First-principles data

DD-RSH-CAM run on C-type dysprosium sesquioxide, interstitial magnesium (Mg(i)) (remark: this charge state isn't settled) finished: shortest Mg–O bond length, q = +2 = 2.14 Å, shortest Mg–O bond length, q = -1 = 2.06 Å